Calculated properties

## SRO (SrRuO3) (#62), 1s core orbital of oxygen, reference: IrO2, in space group 136
DFT (r2SCAN) results
BE relative to E_F: 529.24 eV
shift in binding energy: -0.76 eV
initial-state contribution to the core-level shift: -1.01 eV
core-hole screening contribution to the binding energy shift: 0.25 eV